Simulation summary

crystal  symmetry  functional  K0 [GPa]
orthorhombic LaCo2Ga5  Immm  PBEsol  101